Computed values

DFT (r2SCAN) predicts that an O atom (bonded to 1 In, 1 Ga and 1 Zn; 3.52 Å from the defect) at an O vacancy (charge 0; the missing O was bonded to 2 In, 1 Ga and 1 Zn; nearest metals Ga at 1.6 Å, In at 1.7 Å, Zn at 2.1 Å, In at 2.5 Å and In at 3.5 Å) in amorphous phase of In-Ga-Zn-O with 2:3:1 cation stoichiometry (remark: such values missed their lab check; a learned potential made the glass) has an electric quadrupole coupling constant C_Q of the O-17 nucleus of 4.97 MHz and an EFG asymmetry parameter η of 0.76.

HSE06 on r²SCAN geometries gives an O atom (bonded to 4 Zn; 3.93 Å from the defect) at an O vacancy holding two H (charge +2; as one H on metal and a hydroxyl; the missing O was bonded to 2 Ga and 1 Zn; nearest metals Ga at 1.8 Å, Ga at 1.9 Å, Zn at 2.3 Å, Zn at 2.7 Å and Zn at 3.6 Å) in amorphous Ga-Zn oxide (Ga:Zn = 1:2) (remark: such values missed their lab check; a learned potential made the glass) an electric quadrupole coupling constant C_Q of the O-17 nucleus of -1.70 MHz.

HSE06 on r²SCAN geometries predicts that an O atom (bonded to 2 In and 2 Zn; 2.83 Å from the defect) at an O vacancy holding one H (charge -1; as H on metal; the missing O was bonded to 1 In, 1 Ga and 2 Zn; nearest metals Zn at 1.9 Å, Zn at 1.9 Å, In at 2.5 Å, Ga at 2.9 Å and In at 3.4 Å) in amorphous phase of In-Ga-Zn-O with 1:1:2 cation stoichiometry (remark: such values missed their lab check; a learned potential made the glass; it may ionize in a larger cell; metals trap two of the electrons, and in HSE06 such forms are almost never as stable as charge +1; includes a lasting rearrangement of the glass) has an electric quadrupole coupling constant C_Q of the O-17 nucleus of -1.71 MHz.

DFT (r2SCAN) gives an O atom (bonded to 3 Ga; 3.70 Å from the defect) at interstitial H (charge +1; as a hydroxyl; nearest metals Ga at 2.4 Å, Ga at 2.5 Å, Ga at 2.5 Å, Ga at 2.7 Å and Ga at 2.8 Å) in amorphous Ga2O3 (remark: such values missed their lab check; a learned potential made the glass) an electric quadrupole coupling constant C_Q of the O-17 nucleus of 2.64 MHz and an EFG asymmetry parameter η of 0.58.

r²SCAN with semicore states predicts that an O atom (bonded to 2 In and 1 Zn at 1.94 to 2.20 Å) in amorphous phase of In-Ga-Zn-O with 5:1:6 cation stoichiometry (pristine, quenched model 1) (remark: such values missed their lab check; a learned potential made the glass; the sign means little, as η is near 1) has an electric quadrupole coupling constant C_Q of the O-17 nucleus of 3.43 MHz.

LAK on r²SCAN geometries predicts that an O atom (of a hydroxyl; neighbours In at 2.12 Å (which has 6 O), In at 2.12 Å (5 O), In at 2.38 Å (6 O); H at 0.978 Å; 0.98 Å from the defect) at interstitial H (charge +1; as a hydroxyl; nearest metals In at 2.3 Å, In at 2.6 Å, Zn at 2.6 Å, In at 2.6 Å and In at 2.8 Å) in amorphous phase of In-Ga-Zn-O with 4:1:1 cation stoichiometry (remark: such values missed their lab check; a learned potential made the glass) has an electric quadrupole coupling constant C_Q of the O-17 nucleus of -5.34 MHz and an EFG asymmetry parameter η of 0.36.

DFT (r2SCAN) gives an O atom (bonded to 1 Ga and 2 Zn; 3.74 Å from the defect) at an O vacancy holding one H (charge +1; as H on metal; the missing O was bonded to 1 Ga and 3 Zn; nearest metals Zn at 1.5 Å, Zn at 2.1 Å, Zn at 2.1 Å, Ga at 2.4 Å and Zn at 3.4 Å) in amorphous Ga-Zn oxide (Ga:Zn = 1:5) (remark: such values missed their lab check; a learned potential made the glass) an electric quadrupole coupling constant C_Q of the O-17 nucleus of 5.30 MHz and an EFG asymmetry parameter η of 0.81.

HSE06 on r²SCAN geometries predicts that an O atom (bonded to 1 In, 1 Ga and 1 Zn; 3.34 Å from the defect) at an O vacancy (charge 0; the missing O was bonded to 1 In, 1 Ga and 2 Zn; nearest metals Ga at 1.7 Å, Zn at 1.9 Å, Zn at 2.0 Å, In at 2.9 Å and Ga at 3.2 Å) in amorphous phase of In-Ga-Zn-O with 4:2:3 cation stoichiometry (remark: such values missed their lab check; a learned potential made the glass) has an electric quadrupole coupling constant C_Q of the O-17 nucleus of 5.74 MHz.

LAK on r²SCAN geometries predicts that an O atom (bonded to 2 In and 2 Ga at 1.87 to 2.48 Å) in amorphous phase of In-Ga-Zn-O with 1:2:1 cation stoichiometry (pristine, quenched model 4) (remark: such values missed their lab check; a learned potential made the glass) has an electric quadrupole coupling constant C_Q of the O-17 nucleus of 2.84 MHz.

DFT (r2SCAN) gives an O atom (bonded to 2 In, 1 Ga and 1 Zn; 2.74 Å from the defect) at an O vacancy holding two H (charge 0; as two H on metals; the missing O was bonded to 2 In, 1 Ga and 1 Zn; nearest metals In at 2.0 Å, Ga at 2.3 Å, In at 2.5 Å, Zn at 2.5 Å and Zn at 3.4 Å) in low-density amorphous InGaZnO4 (4.75 g/cm³) (remark: such values missed their lab check; a learned potential made the glass) an electric quadrupole coupling constant C_Q of the O-17 nucleus of 2.60 MHz and an EFG asymmetry parameter η of 0.67.

LAK on r²SCAN geometries predicts that an O atom (bonded to 4 In; 3.76 Å from the defect) at an O vacancy (charge +2; the missing O was bonded to 2 In and 1 Ga; nearest metals Ga at 2.5 Å, In at 2.5 Å, In at 2.6 Å, Ga at 2.7 Å and In at 3.4 Å) in indium gallium oxide (amorphous, 1 In per 1 Ga) (remark: such values missed their lab check; a learned potential made the glass) has an electric quadrupole coupling constant C_Q of the O-17 nucleus of 2.58 MHz.

DFT (r2SCAN) predicts that an O atom (bonded to 1 In and 2 Ga at 1.84 to 2.11 Å) in amorphous phase of In-Ga-Zn-O with 2:2:1 cation stoichiometry (pristine, quenched model 4) (remark: such values missed their lab check; a learned potential made the glass) has an electric quadrupole coupling constant C_Q of the O-17 nucleus of 6.68 MHz and an EFG asymmetry parameter η of 0.42.